Calculated properties

According to r²SCAN + SOC, Sn2Ag3Si3P6 (I-43m) (remark: The undoped crystal's own electrons and holes change the coefficient by 10 μV/K or more up to 10¹⁸ per cm³ at 300 K, up to 10¹⁹ at 600 K and up to 10²⁰ at 900 K, and the second set's often at heavier doping and lower temperature too. Those values, of which some even have their sign reversed, hang on the gap, and on giving electrons and holes the same relaxation time. r2SCAN usually makes a gap too narrow. HSE06 gives these bands a gap of 0.49 eV) has a Seebeck coefficient S (undoped, DOS scattering, 300 K) of -524 μV K⁻¹, a Seebeck coefficient S (undoped, DOS scattering, 600 K) of -186 μV K⁻¹ and a Seebeck coefficient S (undoped, DOS scattering, 900 K) of -39 μV K⁻¹.
According to r²SCAN + SOC, AlNi2Zr2Sb (I-42d) (remark: The undoped crystal's own electrons and holes change the coefficient by 10 μV/K or more up to 10¹⁹ per cm³ at 600 K and up to 10²⁰ at 900 K, and the second set's often at heavier doping and lower temperature too. Those values, of which some even have their sign reversed, hang on the gap, and on giving electrons and holes the same relaxation time. HSE06 gives these bands a gap of 0.71 eV) has a Seebeck coefficient S (undoped, DOS scattering, 600 K) of -583 μV K⁻¹ and a Seebeck coefficient S (undoped, DOS scattering, 900 K) of -423 μV K⁻¹.
At the r²SCAN + SOC level, tetragonal WSi2 (I4/mmm) (remark: The undoped crystal's own electrons and holes change the coefficient by 10 μV/K or more up to 10²⁰ per cm³ at 300 K, up to 10²¹ at 600 K and up to 10²¹ at 900 K, and the second set's often at heavier doping and lower temperature too. Those values, of which some even have their sign reversed, hang on the overlap, and on giving electrons and holes the same relaxation time. HSE06 gives these bands no gap) shows a Seebeck coefficient S (undoped, DOS scattering, 300 K) of 0 μV K⁻¹, a Seebeck coefficient S (undoped, DOS scattering, 600 K) of -3 μV K⁻¹ and a Seebeck coefficient S (undoped, DOS scattering, 900 K) of -7 μV K⁻¹.
At the r²SCAN + SOC level, Pd3NiZrHf2As4 (Pm) (remark: The undoped crystal's own electrons and holes change the coefficient by 10 μV/K or more up to 10²⁰ per cm³ at 300 K, up to 10²¹ at 600 K and up to 10²¹ at 900 K, and the second set's often at heavier doping and lower temperature too. Those values, of which some even have their sign reversed, hang on the overlap, and on giving electrons and holes the same relaxation time. r2SCAN can close a real gap. HSE06 gives these bands no gap) shows a Seebeck coefficient S (undoped, DOS scattering, 300 K) of 10 μV K⁻¹, a Seebeck coefficient S (undoped, DOS scattering, 600 K) of 21 μV K⁻¹ and a Seebeck coefficient S (undoped, DOS scattering, 900 K) of 29 μV K⁻¹.